Calculated properties

With r²SCAN+rVV10, we obtain for the (111) facet of SrTe2Tl2 [P4/nmm] a surface formation energy of 0.32 J/m^2.
With r²SCAN+rVV10, we obtain for GeP2TeZn2 [I-4m2] a bulk elastic modulus of 73 GPa.
Calculations on BaHfKO6Ta [F-43m] (temperature: 300, grain: 20) with r2SCAN meta-GGA yield a r2SCAN-BTE phonon thermal conductivity at 300 K, maximised over all directions of 9.48 W/m·K, a κL (avg., isotopically pure, 300 K, r2SCAN-BTE) of 9.55 W/m·K, a 4ph scattering rate Γ_4ph normalised by the total rate for heat-carrying modes at 300 K (BTE with r2SCAN force constants) of 8.7 %, a phonon mean free path at 50% cumulative lattice thermal conductivity at 300 K (BTE, r2SCAN) of 17.3 nm, a lattice thermal conductivity κa at 300 K from r2SCAN BTE calculations of 9.48 W/m·K and a lattice thermal cond. κ_latt ∥ b (T = 300 K, r2SCAN, Boltzmann eq.) of 9.48 W/m·K.
With GGA-PBEsol, we obtain for the (311) facet of LaO [Fm-3m] a surface formation energy of 1.16 J/m^2.
With r²SCAN, from the optical spectrum, we obtain for CO3Ti4 [Pm-3m] an intraband plasma frequency of 4.57 eV.
With GGA-PBEsol, we obtain for F11Nb2O13Ta6 [C2/m] a bulk elastic modulus of 154 GPa.
With r²SCAN+rVV10, we obtain for the (116) facet of chalcopyrite As2MgSi a surface formation energy of 0.97 J/m^2.
With r²SCAN+D4, we obtain for As4Bi4O11S [P-1] a total (electronic + ionic) dielectric constant of 19.4.
With G₀W₀@r²SCAN, we obtain for Li2Ti3Pt2AuIn3 [I-4m2] (start: r²SCAN) a lowest direct QP gap from one-shot GW starting from r2SCAN of 0.95 eV and a smallest vertical gap minus band gap by single-shot GW on r2SCAN orbitals of 0.11 eV.
With r2SCAN meta-GGA, we obtain for O4Rh2Sr [P21/m] a shear modulus of 52 GPa and an elastic modulus of 138 GPa.
With r²SCAN+rVV10, we obtain for BBe2CuS4 [I-42m] (temperature: 300) a r2SCAN-BTE phonon thermal conductivity at 300 K, maximised over all directions of 24.60 W/m·K, a κL (avg., isotopically pure, 300 K, r2SCAN-BTE) of 24.06 W/m·K, a 4ph scattering rate Γ_4ph normalised by the total rate for heat-carrying modes at 300 K (BTE with r2SCAN force constants) of 6.5 %, a phonon mean free path at 50% cumulative lattice thermal conductivity at 300 K (BTE, r2SCAN) of 200.6 nm, a lattice thermal conductivity κa at 300 K from r2SCAN BTE calculations of 23.05 W/m·K and a lattice thermal cond. κ_latt ∥ b (T = 300 K, r2SCAN, Boltzmann eq.) of 23.05 W/m·K.
Calculations on ordered MgSe0.5S0.5 [P-4m2] with r²SCAN+rVV10 yield an enthalpy of formation of -1.54 eV atom⁻¹.